Simulation summary

Compound, Space group, System, Method, Result
ZrInSn₂ intermetallic, P4/mmm, "(110) slab, t_film = 10.9 Å", DFT-r2SCAN, mean nearest-neighbor separation 3.001 Å; slab thickness between the outermost nuclei 8.727 Å; shortest interatomic distance 2.853 Å
RuSeTe, P2₁/c, "(001) slab, t_film = 12.3 Å", DFT-HSE06, mean nearest-neighbor separation 2.481 Å; slab thickness between the outermost nuclei 10.52 Å; shortest interatomic distance 2.361 Å
V₃W₃Mo₂ intermetallic, Immm, "(010) slab, t_film = 8.7 Å", DFT-r2SCAN, mean nearest-neighbor separation 2.623 Å; slab thickness between the outermost nuclei 6.528 Å; shortest interatomic distance 2.606 Å
YCoAl₂ intermetallic, -, "film with its surfaces parallel to the (001) planes, ca. 14 Å thick, outermost aluminum exchanged for silicon", DFT-PBEsol, mean nearest-neighbor separation 2.453 Å; thickness excluding van der Waals radii 12.44 Å; minimum distance d_min from a substitution site to any atom in the rest of the slab 2.270 Å